DFT results

When a surface Hf atom (bonded to 6 O, and to Cl of the adsorbate; 1.8 Å below the adsorbate-free surface's top heavy atom; one of 2 alike) beside the adsorbed product of the step O-H* + ZrCl4 → O-ZrCl3* + HCl on hydroxylated m-HfO₂(-111) with terminal and bridging OH coverages of 2.3 and 2.3 nm⁻² (coverage 0.76 per nm²) is calculated with HSE06 ΔSCF on r²SCAN+rVV10 geometries (remark: its lab check passed, but had no case like this; the product may have lower forms; less sure for a transition metal in a compound), the ΔE_B(Hf 4f7/2) relative to the substrate line is 0.16 eV.
We ran DFT-PBEsol on the Nb adatom on Al/Nb-terminated D022 Al3Nb(112) (ideal cut) (remark: not checked against measurements; its lowest form is Nb on Al's site plus Al adatom; uses lower magnetic states in which it wasn't relaxed) and found that its effective formation energy at 300 °C relative to the stoichiometric bulk crystal is 2.20 eV.
We ran RPBE//rev-vdW-DF2 on the decomposition of surface-bound CCHCHCHC to surface-bound CHCHC and CHC on silicon-terminated TaSi₂(10-12) (remark: the surface itself rearranges) and found that its energy barrier for the surface reaction from the adsorbed initial state is 0.92 eV.
We ran HSE06 on r²SCAN geometries on an O vacancy holding one H (charge 0; as H on metal; the missing O was bonded to 3 Ga; nearest metals Ga at 1.1 Å, Ga at 1.8 Å, Ga at 3.0 Å, Ga at 3.5 Å and Ga at 3.7 Å) in amorphous form of Ga₂O₃ (remark: not checked against measurements; a learned potential made the glass; this form is never the stable one in HSE06) and found that its standard deviation of the full EPR spectrum due to In, Ga and H hyperfine splittings is 41.4 mT, its rms width of the whole ESR spectrum from In, Ga and H hyperfine coupling with the dominant nucleus omitted is 7.4 mT and its participation ratio P of the spin distribution (~180-atom cell, whole cell = 1) is 0.035.
When a Ga atom (bonded to 4 O; to 5 O without the defect; 2.28 Å from the defect) at an O vacancy (charge +2; the missing O was bonded to 1 In, 1 Ga and 2 Zn; nearest metals Zn at 1.7 Å, Zn at 2.1 Å, Ga at 2.3 Å, In at 2.7 Å and Zn at 3.1 Å) in a-InGaZnO (In:Ga:Zn = 1:1:4) is calculated with DFT-r2SCAN (remark: not checked against measurements; a learned potential made the glass; without the cell's charged background, about 0.2 eV higher per unit of positive charge; with the core hole its sign may differ), the Ga 1s XPS binding energy shift (initial-state approximation) referenced to the mean of all Ga sites in the defect-free film is 0.41 eV and the defect-induced initial-state shift in the Ga 1s binding energy of the same atom is 0.55 eV.
We ran RPBE//r²SCAN+rVV10 on the reaction Si2H6(g) → SiH3* + SiH3* (dissociative adsorption; the two halves go to neighbouring atoms of two dimers in one row) at whichever two nearby dimer atoms give the lowest path (bare Ge and bare Ge) on clean 2×1-reconstructed Si(001) with two top layers of Ge (2.36 nm² cell) (remark: not checked against measurements) and found that its E_ads before reaction (negative = bound) is 0.22 eV, its reaction energy ΔE, separated reactants → product is -0.70 eV and its E_rxn at the most stable site found (product vs. separated reactants) is -0.98 eV.
We ran DFT-PBEsol on tetragonal P42/nmc HfO₂ with Fe substituting 6.25% of the cation sites and charge-compensating vacancies on 1.56% of the O sites (stress-free, one quasi-random Hf30Fe2O63 cell) (remark: the same calculation in r2SCAN+rVV10 missed its lab check; the tetragonal cell is distorted, and is tetragonal only on average) and found that its energy difference from the polar Pca2_1 phase, E − E(Pca2_1) is 25.3 meV per formula unit.
When an unsupported 6-cation-layer HfO₂ (001) slab cleaved from the monoclinic P21/c phase (2×1 cell, bare, doped with 2 Y for Hf and 1 O vacancy per 53 Å² cell, dopants in the second cation layer) is calculated with LDA on r²SCAN+rVV10 geometries (remark: the same calculation in r2SCAN+rVV10 missed its lab check; includes a move of the O vacancy to the surface; the doped film is only metastable with the dopants in the middle), the dopant segregation energy E_seg referenced to the film's middle layers (negative when segregation is favoured) is -0.552 eV per Y.